First-principles data

When the gas-phase reaction BMe3(PMe3) → BMe3 + PMe3 is calculated with a collision-limit estimate on r²SCAN-D4//PBE0-D3(BJ) (remark: not checked against measurements), the upper bound on log10(k∞/s⁻¹) at 200 °C is 11.1 and the upper bound on log10(k∞/s⁻¹) at 300 °C is 12.4.

When the gas-phase reaction Ti(tBu)4 → Ti(tBu)3 + tBu is calculated with a collision-limit estimate on ωB97M(2)//PBE0-D3(BJ) (remark: not checked against measurements), the upper bound on log10(k∞/s⁻¹) at 200 °C is -1.1, the upper bound on log10(k∞/s⁻¹) at 300 °C is 2.8 and the upper bound on log10(k∞/s⁻¹) at 400 °C is 5.5.

We ran a collision-limit estimate on CCSD(T)//PBE0-D3(BJ) on the gas-phase reaction SiMe3(NEt2) → SiMe2(NEt2) + Me (remark: not checked against measurements) and found that its upper bound on log10(k∞/s⁻¹) at 200 °C is -22.8, its upper bound on log10(k∞/s⁻¹) at 300 °C is -15.6 and its upper bound on log10(k∞/s⁻¹) at 400 °C is -10.6.

We ran a collision-limit estimate on PBE0-D3(BJ) on the gas-phase reaction ZnClBr → ZnCl + Br (remark: not checked against measurements) and found that its upper bound on log10(k∞/s⁻¹) at 200 °C is -24.3, its upper bound on log10(k∞/s⁻¹) at 300 °C is -17.1 and its upper bound on log10(k∞/s⁻¹) at 400 °C is -12.1.

We ran a collision-limit estimate on r²SCAN-D4//PBE0-D3(BJ) on the gas-phase reaction TaCl4(NHMe) → TaCl4 + NHMe (remark: not checked against measurements) and found that its upper bound on log10(k∞/s⁻¹) at 200 °C is -16.2, its upper bound on log10(k∞/s⁻¹) at 300 °C is -10.1 and its upper bound on log10(k∞/s⁻¹) at 400 °C is -5.8.

When the gas-phase reaction AgCl(N2) → AgCl + N2 is calculated with a collision-limit estimate on CCSD(T)//PBE0-D3(BJ) (remark: not checked against measurements), the upper bound on log10(k∞/s⁻¹) at 200 °C is 10.9, the upper bound on log10(k∞/s⁻¹) at 300 °C is 11.9 and the upper bound on log10(k∞/s⁻¹) at 400 °C is 12.6.

We ran a collision-limit estimate on CCSD(T)//PBE0-D3(BJ) on the gas-phase reaction GaCl3(C2H4) → GaCl3 + C2H4 (remark: not checked against measurements) and found that its upper bound on log10(k∞/s⁻¹) at 200 °C is 12.3 and its upper bound on log10(k∞/s⁻¹) at 300 °C is 13.1.

When the gas-phase reaction Sn(nPr)Cl3 → SnCl3 + nPr is calculated with a collision-limit estimate on CCSD(T)//PBE0-D3(BJ) (remark: not checked against measurements), the upper bound on log10(k∞/s⁻¹) at 200 °C is -11.6, the upper bound on log10(k∞/s⁻¹) at 300 °C is -6.1 and the upper bound on log10(k∞/s⁻¹) at 400 °C is -2.3.

We ran a collision-limit estimate on ωB97M(2)//PBE0-D3(BJ) on the gas-phase reaction Si(OMe)3(dmp) → Si(OMe)3 + dmp (dmp: 3-dimethylaminopropyl) (remark: not checked against measurements) and found that its upper bound on log10(k∞/s⁻¹) at 200 °C is -22.7, its upper bound on log10(k∞/s⁻¹) at 300 °C is -15.0 and its upper bound on log10(k∞/s⁻¹) at 400 °C is -9.6.

When the gas-phase reaction BH2(NMe2) → BH2 + NMe2 is calculated with a collision-limit estimate on ωB97M(2)//PBE0-D3(BJ) (remark: not checked against measurements), the upper bound on log10(k∞/s⁻¹) at 200 °C is -42.3, the upper bound on log10(k∞/s⁻¹) at 300 °C is -31.5 and the upper bound on log10(k∞/s⁻¹) at 400 °C is -24.0.

We ran a collision-limit estimate on ωB97M(2)//PBE0-D3(BJ) on the gas-phase reaction InMe2(dmae) → InMe2 + dmae (dmae: 2-dimethylaminoethoxo) (remark: not checked against measurements) and found that its upper bound on log10(k∞/s⁻¹) at 200 °C is -24.2, its upper bound on log10(k∞/s⁻¹) at 300 °C is -16.4 and its upper bound on log10(k∞/s⁻¹) at 400 °C is -10.9.

We ran a collision-limit estimate on PBE0-D3(BJ) on the gas-phase reaction [Mg(nPr)2]2 → 2 Mg(nPr)2 (remark: not checked against measurements) and found that its upper bound on log10(k∞/s⁻¹) at 200 °C is 6.4, its upper bound on log10(k∞/s⁻¹) at 300 °C is 8.8 and its upper bound on log10(k∞/s⁻¹) at 400 °C is 10.5.

We ran a collision-limit estimate on PBE0-D3(BJ) on the gas-phase reaction TiCp2(NEtMe)2 → TiCp2(NEtMe) + NEtMe (remark: not checked against measurements) and found that its upper bound on log10(k∞/s⁻¹) at 200 °C is 3.3, its upper bound on log10(k∞/s⁻¹) at 300 °C is 6.4 and its upper bound on log10(k∞/s⁻¹) at 400 °C is 8.6.

We ran a collision-limit estimate on ωB97M-V//PBE0-D3(BJ) on the gas-phase reaction [GaCl]2 → 2 GaCl (remark: not checked against measurements) and found that its upper bound on log10(k∞/s⁻¹) at 200 °C is 9.6, its upper bound on log10(k∞/s⁻¹) at 300 °C is 10.8 and its upper bound on log10(k∞/s⁻¹) at 400 °C is 11.6.

When the gas-phase reaction ReCp(vtms)(CO)2 → ReCp(vtms)(CO) + CO (vtms: vinyltrimethylsilane) is calculated with a collision-limit estimate on CCSD(T)//PBE0-D3(BJ) (remark: not checked against measurements), the upper bound on log10(k∞/s⁻¹) at 200 °C is -5.4, the upper bound on log10(k∞/s⁻¹) at 300 °C is -1.4 and the upper bound on log10(k∞/s⁻¹) at 400 °C is 1.4.

We ran a collision-limit estimate on r²SCAN-D4//PBE0-D3(BJ) on the gas-phase reaction RuI → Ru + I (remark: not checked against measurements; spin-orbit coupling is treated only roughly) and found that its upper bound on log10(k∞/s⁻¹) at 200 °C is -13.4, its upper bound on log10(k∞/s⁻¹) at 300 °C is -8.5 and its upper bound on log10(k∞/s⁻¹) at 400 °C is -5.0.

We ran a collision-limit estimate on CCSD(T)//PBE0-D3(BJ) on the gas-phase reaction MgCp(SiH3) → MgCp + SiH3 (remark: not checked against measurements) and found that its upper bound on log10(k∞/s⁻¹) at 200 °C is -10.3, its upper bound on log10(k∞/s⁻¹) at 300 °C is -5.3 and its upper bound on log10(k∞/s⁻¹) at 400 °C is -1.8.

When the gas-phase reaction As(NiPr2)3 → As(NiPr2)2 + NiPr2 is calculated with a collision-limit estimate on ωB97M-V//PBE0-D3(BJ) (remark: not checked against measurements), the upper bound on log10(k∞/s⁻¹) at 200 °C is -0.6, the upper bound on log10(k∞/s⁻¹) at 300 °C is 3.3 and the upper bound on log10(k∞/s⁻¹) at 400 °C is 6.0.

We ran a collision-limit estimate on ωB97M-V//PBE0-D3(BJ) on the gas-phase reaction CH2F2 → CHF2 + H (remark: not checked against measurements) and found that its upper bound on log10(k∞/s⁻¹) at 200 °C is -29.5, its upper bound on log10(k∞/s⁻¹) at 300 °C is -21.3 and its upper bound on log10(k∞/s⁻¹) at 400 °C is -15.6.

We ran a collision-limit estimate on PBE0-D3(BJ) on the gas-phase reaction GeMe3(StBu) → GeMe3 + StBu (remark: not checked against measurements) and found that its upper bound on log10(k∞/s⁻¹) at 200 °C is -16.2, its upper bound on log10(k∞/s⁻¹) at 300 °C is -10.0 and its upper bound on log10(k∞/s⁻¹) at 400 °C is -5.6.

We ran a collision-limit estimate on ωB97M(2)//PBE0-D3(BJ) on the gas-phase reaction [Ga(OEt)]2 → 2 Ga(OEt) (remark: not checked against measurements) and found that its upper bound on log10(k∞/s⁻¹) at 200 °C is 5.3, its upper bound on log10(k∞/s⁻¹) at 300 °C is 7.7 and its upper bound on log10(k∞/s⁻¹) at 400 °C is 9.3.

We ran a collision-limit estimate on ωB97M(2)//PBE0-D3(BJ) on the gas-phase reaction TaF4(NH2) → TaF3(NH2) + F (remark: not checked against measurements) and found that its upper bound on log10(k∞/s⁻¹) at 200 °C is -48.5, its upper bound on log10(k∞/s⁻¹) at 300 °C is -36.9 and its upper bound on log10(k∞/s⁻¹) at 400 °C is -28.7.

When the gas-phase reaction [Cu(NMe2)]2 → 2 Cu(NMe2) is calculated with a collision-limit estimate on r²SCAN-D4//PBE0-D3(BJ) (remark: not checked against measurements), the upper bound on log10(k∞/s⁻¹) at 200 °C is -7.1, the upper bound on log10(k∞/s⁻¹) at 300 °C is -2.5 and the upper bound on log10(k∞/s⁻¹) at 400 °C is 0.8.

When the gas-phase reaction BCl2(NC4H8) → BCl2 + NC4H8 (NC4H8: pyrrolidino) is calculated with a collision-limit estimate on ωB97M-V//PBE0-D3(BJ) (remark: not checked against measurements), the upper bound on log10(k∞/s⁻¹) at 200 °C is -38.7, the upper bound on log10(k∞/s⁻¹) at 300 °C is -28.5 and the upper bound on log10(k∞/s⁻¹) at 400 °C is -21.3.